When a TaB2 (10-12) (P6/mmm)/MgF2 (110) (P4_2/mnm) stack is calculated with r²SCAN+rVV10 (remark: this method failed a lab check: work of separation), the work of separation is 1.26 J/m².